Calculated properties

* Sc adatom on free-standing monolayer 2H-WS$_2$: HSE06 hybrid DFT (remark: not checked against measurements) formation energy when neutral (from hcp Sc) 2.52 eV
* yttrium atom replacing molybdenum next to a missing sulfur atom in a free-standing 2H-MoS$_2$ monolayer: r²SCAN+rVV10 (remark: not checked against measurements) formation energy when neutral (from hcp Y, bcc Mo and α-S) 3.15 eV
* W-site Au in free-standing 2H-WSe$_2$ single layer: rev-vdW-DF2 (remark: a lower bound, as the guest's own compounds aren't counted; not checked against measurements) formation energy when neutral (W-rich, with Au from fcc Au) 5.34 eV, formation energy when neutral (Se-rich, with Au from fcc Au) 3.85 eV